First-principles data

When stannite-type Cu$_{2}$CdSnTe$_{4}$ is calculated with r2SCAN, the calculated E$_{gap}$ is 0.16 eV.